Relaxed structures from a DFT study of interstitial O near the interface of Hf0.5Zr0.5O2/SiO2 on Si(001)

They can include metastable forms and reference structures, such as a clean host or a free molecule. Learned potentials proposed many of the starting structures, and made any amorphous part.

A periodic cell (H4Hf17O131Si122Zr16, charge -2), relaxed in r2SCAN:
290
Lattice="10.8885 0 0 0 10.8885 0 1.0861 -0.355 38.0228" pbc="T T T"
O 2.83 2.704 0.155
Si 4.005 3.84 0.165
O 8.31 8.111 0.245
Si 2.006 7.026 0.343
Si 9.472 9.248 0.256
Si 1.563 1.709 0.38
Si 4.099 9.38 0.404
Si 7.497 1.795 0.523
Si 7.207 6.951 0.513
Si 9.176 3.58 0.583
Si 0.248 8.126 1.532
Si 2.815 0.044 1.595
Si 5.656 2.791 1.592
Si 8.481 0.021 1.681
Si 3.039 5.438 1.673
Si 5.626 8.185 1.736
Si 0.092 2.755 1.832
Si 8.313 5.369 1.812
Si 4.27 1.381 2.94
Si 1.563 4.15 3.039
Si 9.791 6.785 2.997
Si 1.528 9.518 2.986
Si 7.034 9.573 3.025
Si 6.906 4.085 3.139
Si 4.33 6.785 3.106
Si 9.771 1.291 3.175
Si 5.625 0.029 4.36
Si 2.926 2.733 4.353
Si 8.335 2.697 4.428
Si 0.222 5.477 4.429
Si 2.908 8.176 4.374
Si 8.402 8.165 4.356
Si 5.638 5.459 4.519
Si 0.249 10.83 4.475
Si 4.284 9.538 5.746
Si 1.602 1.367 5.771
Si 6.973 1.355 5.776
Si 4.244 4.075 5.792
Si 9.728 4.084 5.761
Si 1.566 6.837 5.779
Si 7.053 6.831 5.791
Si 9.73 9.495 5.788
Si 2.947 0.013 7.147
Si 8.357 -0.009 7.112
Si 0.21 2.722 7.123
Si 5.63 2.726 7.134
Si 2.907 5.465 7.134
Si 5.659 8.188 7.129
Si 8.39 5.446 7.154
Si 11.09 8.154 7.159
Si 4.307 1.376 8.523
Si 9.713 1.357 8.475
Si 1.555 4.11 8.492
Si 6.996 4.08 8.495
Si 4.293 6.807 8.491
Si 9.739 6.803 8.537
Si 1.567 9.527 8.495
Si 7.023 9.541 8.506
Si 11.054 -0.022 9.833
Si 2.948 2.781 9.844
Si 5.689 0.024 9.872
Si 8.345 2.706 9.855
Si 5.647 5.444 9.865
Si 11.092 5.439 9.891
Si 2.948 8.18 9.858
Si 8.364 8.172 9.885
Si 1.553 1.38 11.088
Si 9.678 4.081 11.211
Si 1.583 6.82 11.223
Si 6.986 6.81 11.236
Si 4.348 9.537 11.206
Si 7.024 1.36 11.295
Si 4.314 4.105 11.281
Si 9.704 9.536 11.275
Si 2.962 0.087 12.417
Si 11.053 2.654 12.458
Si 2.963 5.518 12.617
Si 8.332 5.454 12.599
Si 5.677 8.182 12.642
Si 11.109 8.173 12.59
Si 8.329 -0.036 12.708
Si 5.677 2.733 12.674
Si 1.527 4.045 13.728
Si 1.664 9.609 13.764
Si 4.275 1.318 13.947
Si 9.731 6.814 13.946
Si 9.774 1.325 13.961
Si 7.005 4.119 14.066
Si 4.252 6.924 14.064
Si 7.002 9.481 14.166
Si 2.627 2.532 15.094
Si 10.937 5.186 15.096
Si 0.557 0.185 15.192
Si 8.716 2.962 15.243
Si 3.279 8.781 15.243
Si 5.84 5.775 15.347
Si 5.097 10.406 15.253
Si 8.249 7.852 15.482
O 1.566 1.399 15.607
O 9.842 4.084 15.684
O 7.064 6.771 15.77
H 0.846 5.819 16.166
O 3.05 3.345 16.427
O 8.176 2.199 16.577
O 11.215 10.259 16.591
H 5.377 -0.049 16.651
O 5.085 5.454 16.747
O 2.501 8.671 16.704
O 8.928 8.123 16.948
Si 1.303 9.382 17.58
O 6.503 3.644 17.876
Si 2.588 3.401 17.991
O 10.024 5.94 17.974
Si 7.853 2.767 18.077
O 1.069 4.013 18.081
Si 5.316 4.707 18.167
Si 9.791 7.53 18.219
O 11.242 8.25 18.225
O 9.242 3.503 18.523
O 2.66 1.912 18.578
O 3.833 4.228 18.65
Si 10.508 4.542 18.681
O 1.994 10.283 18.718
O 7.377 1.593 19.046
O 5.931 5.653 19.314
Si 2.095 0.778 19.585
O 9.008 7.799 19.623
O 0.589 1.265 19.946
O 6.618 10.145 20.048
O 10.755 4.836 20.227
Si 7.514 0.598 20.321
O 9.123 0.317 20.381
Si 6.407 5.3 20.841
O 2.989 0.629 20.901
O 7.853 4.624 21.033
Si 10.36 1.074 21.081
Si 9.238 8.082 21.227
Hf 5.991 8.894 21.444
O 5.316 4.253 21.458
O 6.419 6.772 21.527
O 10.476 8.995 21.496
O 7.142 1.246 21.733
O 3.317 5.852 21.78
O 4.118 8.314 21.782
O 10.035 2.489 21.859
Zr 9.731 4.54 21.867
O 9.355 6.676 22.073
O 7.929 8.691 22.066
O 2.905 3.241 22.223
Si 3.955 4.453 22.281
O 1.547 7.688 22.29
O 10.914 0.317 22.401
Si 3.059 7.298 22.453
O 5.426 10.348 22.72
Hf 3.21 1.127 22.845
O 11.326 4.87 23.163
Zr 0.694 9.291 23.176
O 2.563 10.028 23.286
Zr 7.634 6.763 23.404
O 4.987 2.099 23.51
Hf 6.626 0.937 23.649
O 1.586 1.891 23.707
O 6.474 5.128 23.808
O 3.884 4.684 23.936
O 8.893 4.982 23.944
Hf 10.444 1.599 24.01
O 8.463 2.079 24.019
O 3.413 7.38 24.133
O 5.925 7.757 24.085
Hf 1.879 3.907 24.2
Zr 4.408 9.404 24.334
O 10.662 -0.197 24.829
Zr 10.506 6.104 24.789
O 8.837 7.567 24.825
O 11.52 7.953 24.8
O 3.784 0.483 24.89
Hf 5.086 6.044 25.036
Zr 7.52 3.731 25.051
O 6.247 10.261 25.098
O 11.015 3.171 25.276
O 6.594 1.867 25.509
O 1.486 5.597 25.474
Zr 4.555 2.282 25.699
O 2.693 3.091 25.924
O 5.58 4.14 25.992
Hf 2.192 7.459 26.144
O 6.84 6.238 26.268
O 3.737 8.999 26.272
O 9.852 5.981 26.648
O 3.839 6.213 26.595
O 8.61 9.81 26.7
Hf 8.371 7.611 26.832
O 8.025 3.724 26.947
Hf 10.528 10.453 26.871
O 1.559 0.827 27.029
O 9.978 1.497 27.064
Hf 0.913 2.739 27.148
O 1.279 9.171 27.071
Zr 6.642 10.518 27.062
O 4.809 0.961 27.22
Zr 3.107 10.573 27.497
O 6.65 8.553 27.596
Zr 6.532 4.884 27.909
O 1.886 6.876 28.139
O 9.956 7.89 28.135
O 10.377 3.89 28.255
O 7.22 1.118 28.365
O 2.182 3.76 28.373
Hf 8.881 2.459 28.465
O 4.885 3.67 28.511
Zr 3.332 5.426 28.521
O 8.031 6.17 28.59
Hf 9.954 5.816 28.826
O 5.208 6.299 28.933
O 5.11 10.08 28.965
O 10.517 10.354 28.97
Zr 11.63 8.515 29.136
O 2.518 9.719 29.241
O 3.528 1.35 29.396
Zr 5.566 1.948 29.373
O 7.382 3.556 29.404
Hf 5.808 8.147 29.403
O 11.689 1.863 29.511
Hf 2.352 2.841 30.206
O 11.052 6.864 30.237
O 9.182 1.852 30.366
O 2.919 5.045 30.429
O 7.399 8.183 30.47
Zr 10.835 0.468 30.718
Hf 3.786 10.391 30.671
O 9.623 4.627 30.793
O 4.572 8.515 31.007
O 11.515 9.321 31.086
O 5.128 0.918 31.247
O 5.883 3.067 31.244
Zr 7.903 3.335 31.468
O 2.13 0.772 31.657
O 1.098 3.581 31.741
O 3.523 3.13 32
Si 10.634 4.418 32.026
Si 7.712 8.4 32.033
O 7.324 5.126 32.229
Hf 11.124 7.736 32.247
O 2.441 7.122 32.293
O 7.523 9.97 32.326
Si 4.915 2.316 32.424
O 9.142 7.788 32.371
O 9.861 0.307 32.495
Zr 2.64 5.025 32.501
O 7.606 1.731 32.673
O 11.278 5.703 32.74
O 3.298 9.817 32.809
O 6.496 7.648 32.912
Si 8.331 0.324 32.99
O 4.79 5.903 32.999
Hf 4.064 7.904 33.005
O 9.764 3.525 33.125
Si 2.786 0.443 33.15
Si 6.427 5.982 33.208
O 4.188 1.181 33.456
O 5.404 3.246 33.811
O 11.217 8.648 34.031
O 1.803 0.724 34.39
O 2.48 5.161 34.485
O 8.132 0.089 34.609
O 7.122 5.879 34.689
Si 9.924 3.406 34.776
O 3.424 7.59 34.896
O 11.424 2.844 35.19
O 8.697 2.522 35.325
Si 5.007 2.767 35.314
O 9.598 4.886 35.339
O 9.265 7.44 35.397
Si 1.881 1.914 35.499
O 3.362 2.592 35.465
Si 2.462 6.417 35.492
Si 10.777 8.082 35.452
Si 7.708 1.261 35.622
O 6.103 1.565 35.643
Si 8.469 6.04 35.575
O 11.838 6.921 35.842
O 5.353 3.793 36.596
O 10.836 9.182 36.695
O 1.815 1.219 36.987
O 2.894 5.866 36.978
O 8.114 0.79 37.122
O 7.892 5.946 37.104
H 5.843 9.597 37.225
H 10.759 3.691 37.297
O 4.1 7.892 37.964

A periodic cell (H4Hf17O131Si122Zr16), relaxed in r2SCAN:
290
Lattice="10.8885 0 0 0 10.8885 0 1.0861 -0.355 38.0228" pbc="T T T"
O 2.863 2.739 0.133
O 8.338 8.134 0.201
Si 4.037 3.87 0.29
Si 9.482 9.29 0.266
Si 1.603 1.737 0.401
Si 2.03 7.068 0.366
Si 4.129 9.409 0.424
Si 7.229 6.984 0.502
Si 7.523 1.823 0.588
Si 9.197 3.596 0.607
Si 0.263 8.161 1.538
Si 2.843 0.068 1.615
Si 8.499 0.036 1.72
Si 5.683 2.803 1.663
Si 3.039 5.479 1.722
Si 5.653 8.205 1.744
Si 0.119 2.773 1.845
Si 8.331 5.4 1.808
Si 4.284 1.394 2.983
Si 9.807 6.811 3.003
Si 1.548 9.543 3
Si 1.573 4.168 3.07
Si 4.358 6.817 3.131
Si 7.051 9.585 3.051
Si 9.801 1.31 3.197
Si 6.942 4.121 3.167
Si 5.643 0.038 4.388
Si 8.364 2.718 4.447
Si 2.941 2.752 4.383
Si 0.23 5.5 4.446
Si 2.928 8.201 4.391
Si 8.421 8.18 4.375
Si 0.272 -0.04 4.497
Si 5.659 5.482 4.543
Si 1.619 1.384 5.796
Si 6.995 1.373 5.79
Si 4.264 4.093 5.811
Si 9.746 4.104 5.784
Si 1.583 6.856 5.79
Si 7.072 6.85 5.813
Si 9.749 9.511 5.803
Si 4.299 9.554 5.771
Si 8.374 0.006 7.124
Si 0.225 2.738 7.142
Si 5.648 2.74 7.148
Si 2.922 5.481 7.146
Si 5.674 8.202 7.148
Si 2.963 0.028 7.169
Si 8.404 5.46 7.174
Si 0.218 8.168 7.172
Si 4.325 1.389 8.536
Si 9.727 1.37 8.489
Si 1.573 4.124 8.506
Si 7.01 4.092 8.51
Si 4.306 6.819 8.505
Si 1.581 9.538 8.511
Si 7.039 9.556 8.519
Si 9.755 6.817 8.55
Si 11.066 -0.013 9.845
Si 5.703 0.034 9.884
Si 8.357 2.715 9.867
Si 2.963 2.792 9.854
Si 11.106 5.45 9.901
Si 5.657 5.453 9.877
Si 2.96 8.188 9.87
Si 8.377 8.184 9.895
Si 1.569 1.388 11.094
Si 9.692 4.09 11.216
Si 1.593 6.828 11.235
Si 6.998 6.821 11.242
Si 4.361 9.544 11.213
Si 7.036 1.368 11.305
Si 4.326 4.112 11.292
Si 9.715 9.544 11.286
Si 2.973 0.091 12.422
Si 11.066 2.661 12.458
Si 2.97 5.521 12.625
Si 8.344 5.462 12.6
Si 5.686 8.189 12.648
Si 11.117 8.178 12.6
Si 8.337 -0.031 12.717
Si 5.686 2.736 12.681
Si 1.536 4.046 13.737
Si 1.675 9.612 13.77
Si 4.287 1.316 13.952
Si 9.789 1.331 13.957
Si 9.738 6.818 13.954
Si 7.018 4.123 14.063
Si 4.259 6.927 14.066
Si 7.006 9.489 14.174
Si 2.632 2.52 15.09
Si 10.943 5.186 15.1
Si 0.564 0.188 15.191
Si 8.732 2.968 15.231
Si 3.285 8.779 15.247
Si 5.85 5.775 15.337
Si 5.101 10.406 15.265
Si 8.244 7.853 15.477
O 1.574 1.395 15.634
O 9.852 4.086 15.712
O 7.063 6.772 15.792
H 0.848 5.819 16.176
O 3.067 3.328 16.432
O 8.184 2.192 16.564
O 11.207 10.254 16.593
H 5.377 -0.048 16.665
O 5.096 5.432 16.742
O 2.496 8.655 16.713
O 8.919 8.119 16.959
Si 1.292 9.367 17.564
O 6.478 3.588 17.898
Si 2.588 3.388 17.977
O 10.024 5.929 17.991
Si 7.851 2.742 18.052
O 1.063 3.987 18.079
Si 5.303 4.672 18.145
Si 9.786 7.521 18.205
O 11.229 8.251 18.248
O 9.221 3.493 18.539
O 2.664 1.909 18.601
O 3.82 4.221 18.659
Si 10.502 4.516 18.651
O 1.975 10.265 18.723
O 7.416 1.56 19.04
O 5.927 5.602 19.315
Si 2.064 0.766 19.558
O 8.994 7.761 19.628
O 11.446 1.265 19.924
O 6.624 10.118 20.024
O 10.749 4.783 20.219
Si 7.504 0.581 20.313
O 9.102 0.276 20.461
Si 6.374 5.227 20.83
O 2.932 0.597 20.907
Si 10.369 1.04 21.083
O 7.827 4.584 21.089
Si 9.202 8.029 21.221
Hf 5.985 8.828 21.353
O 5.285 4.177 21.46
O 6.362 6.702 21.527
O 10.398 8.98 21.546
O 7.073 1.224 21.721
O 3.262 5.775 21.709
Zr 9.732 4.499 21.83
O 10.024 2.434 21.913
O 4.125 8.259 21.915
O 9.34 6.63 22.086
O 7.869 8.616 22.051
O 2.853 3.157 22.199
Si 3.894 4.377 22.226
O 1.532 7.675 22.211
O 11.003 0.295 22.381
Si 3.012 7.199 22.417
O 5.419 10.274 22.655
Hf 3.137 1.057 22.821
O 11.309 4.829 23.175
Zr 0.669 9.235 23.153
O 2.56 9.978 23.309
Zr 7.597 6.67 23.364
Hf 6.583 0.853 23.619
O 4.893 1.943 23.607
O 1.579 1.836 23.77
O 6.459 5.036 23.816
O 3.842 4.603 23.888
Hf 10.421 1.559 23.985
O 8.409 1.99 24.038
O 8.863 4.903 23.962
O 3.343 7.218 24.095
O 5.877 7.645 24.084
Hf 1.846 3.844 24.207
Zr 4.413 9.223 24.192
O 11.484 7.848 24.741
Zr 10.441 6.033 24.795
O 8.761 7.501 24.815
O 10.599 10.64 24.798
Zr 7.51 3.636 25.039
Hf 5.036 5.947 24.998
O 6.193 10.169 25.016
O 3.667 0.35 25.107
O 10.972 3.113 25.288
O 1.408 5.491 25.522
O 6.567 1.707 25.583
Zr 4.528 2.223 25.769
O 5.587 4.051 25.942
O 2.682 3.041 25.951
Hf 2.153 7.341 26.082
O 3.699 8.796 26.118
O 6.747 6.248 26.293
O 3.8 6.077 26.57
O 8.572 9.792 26.627
O 9.772 5.993 26.67
Hf 8.307 7.608 26.81
Hf 10.49 10.453 26.847
O 1.425 0.808 26.914
O 8.004 3.745 26.95
O 1.25 9.143 26.949
Zr 6.719 10.591 26.927
Zr 2.989 10.504 26.999
O 9.92 1.492 27.104
Hf 0.894 2.744 27.182
O 4.689 0.919 27.38
O 6.549 8.635 27.6
Zr 6.495 4.908 27.866
O 1.893 6.885 28.113
O 9.949 7.934 28.095
O 7.261 1.173 28.242
O 10.37 3.947 28.272
O 2.209 3.744 28.393
O 4.871 3.673 28.406
Hf 8.877 2.517 28.459
Zr 3.322 5.431 28.528
O 7.96 6.237 28.603
Hf 9.908 5.885 28.833
O 10.571 10.35 28.935
O 5.208 6.266 28.95
O 2.724 9.764 29.004
Zr 11.693 8.533 29.066
O 5.46 10.193 29.206
Zr 5.627 1.998 29.266
O 0.866 1.873 29.438
O 7.28 3.509 29.453
Hf 5.924 8.064 29.454
O 3.728 1.504 29.866
O 11.049 6.93 30.197
Hf 2.332 2.923 30.279
O 5.768 0.057 30.445
O 9.216 1.893 30.357
O 2.932 5.046 30.444
O 7.501 8.204 30.507
Hf 3.719 10.392 30.589
Zr 10.868 0.491 30.672
O 9.526 4.694 30.805
O 4.562 8.495 30.92
O 11.697 9.367 30.997
O 5.799 2.665 31.323
Zr 7.904 3.265 31.494
O 2.019 0.847 31.636
O 1.02 3.675 31.704
Si 10.561 4.509 32.021
Si 7.758 8.409 32.084
O 3.431 3.33 32.202
O 7.124 4.999 32.169
Hf 11.171 7.858 32.244
O 2.428 7.221 32.279
O 9.899 0.211 32.429
O 9.194 7.808 32.392
Zr 2.499 5.174 32.535
O 7.53 9.949 32.462
Si 4.817 2.636 32.618
O 7.733 1.718 32.721
O 11.238 5.804 32.704
O 3.259 9.841 32.704
O 6.512 7.621 32.874
Si 8.411 0.291 33.047
Si 2.796 0.479 33.041
O 4.314 1.118 32.964
O 4.76 5.951 33.027
Hf 4.098 7.947 32.99
O 9.747 3.603 33.139
Si 6.405 5.966 33.206
O 5.431 3.359 33.944
O 11.238 8.74 34.021
O 1.968 0.779 34.362
O 2.453 5.245 34.499
O 7.215 5.86 34.616
O 8.266 0.118 34.668
Si 9.992 3.457 34.798
O 3.445 7.657 34.855
O 11.512 2.873 35.126
O 8.779 2.563 35.349
O 9.683 4.942 35.348
O 9.295 7.491 35.347
O 3.485 2.564 35.408
Si 1.966 1.952 35.502
Si 5.108 2.837 35.472
Si 2.481 6.504 35.516
Si 10.788 8.172 35.456
O 6.195 1.614 35.625
Si 8.527 6.081 35.566
Si 7.807 1.294 35.669
O 11.867 7.027 35.833
O 5.433 3.849 36.709
O 10.829 9.26 36.693
O 1.88 1.267 36.971
O 2.926 5.93 36.972
O 7.913 5.999 37.068
O 8.158 0.831 37.165
H 5.868 9.628 37.239
H 10.758 3.657 37.294
O 4.13 7.924 37.965

A periodic cell (H4Hf17O131Si122Zr16), relaxed in r2SCAN:
290
Lattice="10.8885 0 0 0 10.8885 0 1.0861 -0.355 38.0228" pbc="T T T"
O 2.86 2.733 0.183
O 8.327 8.135 0.209
Si 9.473 9.289 0.278
Si 1.596 1.731 0.442
Si 4.029 3.866 0.373
Si 2.019 7.064 0.378
Si 4.117 9.408 0.439
Si 7.214 6.986 0.495
Si 7.518 1.815 0.605
Si 9.189 3.591 0.624
Si 0.252 8.158 1.55
Si 2.836 0.06 1.641
Si 8.493 0.032 1.74
Si 5.683 2.788 1.701
Si 8.314 5.4 1.808
Si 3.017 5.485 1.759
Si 5.645 8.204 1.753
Si 0.107 2.774 1.871
Si 4.276 1.383 3.009
Si 9.792 6.807 3.009
Si 1.537 9.536 3.018
Si 1.557 4.168 3.098
Si 4.351 6.822 3.149
Si 7.041 9.581 3.064
Si 9.792 1.307 3.217
Si 6.94 4.122 3.185
Si 5.636 0.032 4.408
Si 2.932 2.75 4.4
Si 2.92 8.202 4.409
Si 8.412 8.177 4.385
Si 0.265 -0.043 4.512
Si 8.358 2.719 4.464
Si 0.212 5.502 4.462
Si 5.651 5.481 4.555
Si 1.611 1.381 5.81
Si 6.987 1.373 5.802
Si 4.256 4.093 5.822
Si 9.737 4.103 5.801
Si 7.065 6.849 5.824
Si 1.574 6.855 5.801
Si 9.74 9.508 5.814
Si 4.29 9.552 5.789
Si 8.367 0.006 7.133
Si 2.956 0.028 7.182
Si 0.219 2.738 7.154
Si 5.641 2.74 7.157
Si 2.914 5.481 7.155
Si 8.395 5.46 7.185
Si 0.21 8.169 7.182
Si 5.667 8.2 7.16
Si 4.319 1.39 8.545
Si 9.72 1.37 8.497
Si 1.567 4.124 8.513
Si 7.002 4.092 8.519
Si 4.298 6.817 8.513
Si 1.573 9.538 8.52
Si 7.033 9.557 8.525
Si 9.749 6.818 8.557
Si 5.698 0.034 9.889
Si 11.059 -0.013 9.851
Si 8.35 2.715 9.871
Si 2.959 2.794 9.858
Si 5.651 5.454 9.884
Si 11.101 5.451 9.905
Si 2.954 8.188 9.876
Si 8.372 8.186 9.899
Si 1.565 1.389 11.094
Si 9.685 4.092 11.216
Si 1.588 6.829 11.239
Si 6.993 6.824 11.244
Si 4.357 9.544 11.216
Si 7.03 1.368 11.309
Si 4.321 4.112 11.296
Si 9.709 9.545 11.29
Si 2.97 0.093 12.422
Si 11.061 2.663 12.453
Si 2.966 5.521 12.626
Si 8.341 5.468 12.598
Si 11.112 8.181 12.601
Si 8.331 -0.03 12.719
Si 5.681 2.736 12.682
Si 5.682 8.19 12.651
Si 1.53 4.048 13.731
Si 1.672 9.615 13.766
Si 4.282 1.316 13.954
Si 9.787 1.333 13.951
Si 9.734 6.822 13.955
Si 7.016 4.128 14.054
Si 4.256 6.924 14.066
Si 7 9.491 14.177
Si 2.625 2.522 15.083
Si 10.942 5.191 15.096
Si 0.56 0.19 15.185
Si 8.731 2.977 15.213
Si 3.28 8.775 15.239
Si 5.849 5.772 15.334
Si 5.093 10.405 15.267
Si 8.238 7.855 15.477
O 1.569 1.397 15.634
O 9.85 4.09 15.705
O 7.057 6.774 15.79
H 0.849 5.821 16.172
O 3.061 3.344 16.416
O 8.174 2.2 16.539
O 11.198 10.247 16.581
H 5.367 -0.05 16.668
O 5.102 5.417 16.739
O 2.485 8.64 16.701
O 8.909 8.12 16.961
Si 1.282 9.356 17.548
O 6.47 3.568 17.916
Si 7.853 2.732 18.034
Si 2.583 3.391 17.962
O 10.015 5.924 17.982
O 1.059 3.986 18.072
Si 5.301 4.661 18.145
Si 9.779 7.515 18.201
O 11.223 8.244 18.241
O 9.22 3.486 18.525
O 2.663 1.903 18.563
Si 10.496 4.512 18.641
O 3.815 4.216 18.654
O 1.972 10.258 18.7
O 7.445 1.517 18.991
O 5.922 5.594 19.314
Si 2.063 0.763 19.522
O 8.995 7.752 19.629
O 11.45 1.269 19.898
O 6.651 10.09 19.992
O 10.742 4.781 20.209
Si 7.527 0.556 20.273
O 9.123 0.256 20.452
Si 6.375 5.211 20.825
O 2.939 0.59 20.863
Si 10.386 1.033 21.067
O 7.828 4.567 21.079
Si 9.201 8.017 21.222
Hf 5.994 8.809 21.322
O 5.29 4.159 21.457
O 6.366 6.684 21.526
O 10.391 8.971 21.556
O 7.082 1.226 21.665
O 3.271 5.756 21.718
Zr 9.73 4.486 21.822
O 10.035 2.423 21.897
O 4.139 8.24 21.922
O 7.864 8.605 22.045
O 9.339 6.617 22.084
O 2.844 3.148 22.173
Si 3.899 4.353 22.224
O 1.542 7.667 22.197
O 11.043 0.295 22.357
Si 3.018 7.182 22.417
O 5.422 10.267 22.602
Hf 3.128 1.043 22.773
Zr 0.681 9.227 23.144
O 11.31 4.818 23.162
O 2.574 9.968 23.284
Zr 7.595 6.653 23.364
O 4.883 1.928 23.541
Hf 6.593 0.857 23.554
O 1.601 1.829 23.77
O 6.463 5.016 23.828
O 3.857 4.558 23.893
Hf 10.44 1.557 23.973
O 8.425 1.976 24.02
O 8.868 4.89 23.954
O 3.349 7.198 24.09
O 5.881 7.623 24.089
Hf 1.84 3.841 24.204
Zr 4.43 9.208 24.157
O 11.491 7.843 24.727
Zr 10.446 6.031 24.778
O 8.763 7.482 24.811
O 10.631 10.643 24.78
O 6.242 10.16 24.924
Zr 7.521 3.627 25.049
Hf 5.042 5.93 25.014
O 3.699 0.325 25.081
O 10.988 3.1 25.287
O 6.558 1.709 25.521
O 1.412 5.487 25.503
Zr 4.518 2.247 25.667
O 2.686 3.043 25.956
O 5.59 4.037 25.961
Hf 2.161 7.33 26.077
O 3.721 8.783 26.095
O 6.751 6.253 26.31
O 3.789 6.06 26.564
O 8.631 9.774 26.558
O 9.803 5.989 26.659
Hf 8.329 7.591 26.81
Hf 10.534 10.46 26.834
Zr 6.804 10.582 26.815
O 1.462 0.806 26.899
O 1.274 9.143 26.925
O 8.005 3.753 26.953
Zr 3.024 10.497 26.964
O 9.953 1.494 27.102
Hf 0.925 2.745 27.202
O 4.685 0.974 27.331
O 6.592 8.697 27.56
Zr 6.503 4.949 27.921
O 1.899 6.892 28.113
O 9.965 7.931 28.089
O 7.308 1.136 28.153
O 10.386 3.933 28.273
Hf 8.872 2.515 28.436
O 2.221 3.775 28.416
O 4.871 3.746 28.47
Zr 3.368 5.467 28.559
O 8.02 6.203 28.607
Hf 9.951 5.873 28.826
O 5.224 6.406 28.902
O 10.583 10.355 28.925
O 2.67 9.775 28.985
Zr 5.589 1.911 29.083
Zr 11.69 8.533 29.061
O 0.928 1.864 29.432
O 7.257 3.467 29.437
Hf 5.84 8.295 29.419
O 5.341 10.335 29.372
O 3.783 1.522 29.968
O 11.058 6.938 30.207
O 9.261 1.902 30.338
Hf 2.359 2.948 30.296
O 2.977 5.073 30.471
O 7.437 8.309 30.455
Hf 3.688 10.367 30.526
Zr 10.885 0.501 30.67
O 9.514 4.685 30.823
O 4.49 8.498 30.949
O 6.266 1.426 31
O 11.725 9.388 30.992
O 5.761 2.732 31.467
Zr 7.928 3.219 31.463
O 1.993 0.902 31.682
O 1.028 3.741 31.677
Si 10.555 4.534 32.039
Si 7.72 8.494 32.031
O 7.1 4.964 32.152
Hf 11.149 7.902 32.246
O 3.416 3.385 32.266
O 2.405 7.268 32.313
O 9.171 7.918 32.324
O 9.877 0.192 32.409
O 7.468 10.038 32.425
Zr 2.467 5.239 32.534
O 11.205 5.849 32.714
O 3.274 9.878 32.72
Si 4.723 2.678 32.811
O 6.521 7.65 32.832
O 7.841 1.825 32.871
O 4.767 5.99 33.025
Hf 4.095 7.977 33.013
Si 8.407 0.325 33.066
Si 2.773 0.49 33.068
O 4.289 1.158 33.088
O 9.801 3.615 33.173
Si 6.418 5.988 33.163
O 11.227 8.765 34.031
O 5.409 3.425 34.06
O 1.958 0.785 34.403
O 2.451 5.263 34.501
O 7.233 5.891 34.577
O 8.257 0.1 34.684
Si 10.012 3.465 34.83
O 3.446 7.672 34.879
O 11.535 2.893 35.174
O 9.298 7.502 35.34
O 8.829 2.545 35.403
O 9.675 4.947 35.374
Si 1.968 1.949 35.548
O 3.493 2.56 35.479
Si 2.48 6.515 35.527
Si 10.786 8.187 35.464
Si 5.113 2.849 35.576
Si 8.522 6.095 35.557
Si 7.829 1.291 35.69
O 6.217 1.639 35.669
O 11.867 7.043 35.84
O 10.821 9.268 36.707
O 5.441 3.861 36.801
O 1.877 1.255 37.012
O 2.916 5.929 36.983
O 7.891 6.024 37.054
O 8.163 0.81 37.186
H 10.761 3.652 37.316
H 5.849 9.632 37.253
O 4.121 7.919 37.983
